Calculated properties

Calculations on tellurobismuthite (Bi2Te3) with HSE06 with spin–orbit coupling yield an undoped conductivity σ divided by scattering time τ at 300 K of 0.43 ×10¹⁸ per Ω m s, an undoped conductivity σ divided by scattering time τ at 600 K of 2.8 ×10¹⁸ per Ω m s and an undoped conductivity σ divided by scattering time τ at 900 K of 6.4 ×10¹⁸ per Ω m s. Calculations on the copper tungsten sulfide Cu2WS4 in P-42m with r2SCAN with spin–orbit coupling yield an undoped conductivity σ divided by scattering time τ at 900 K of 0.0016 ×10¹⁸ per Ω m s.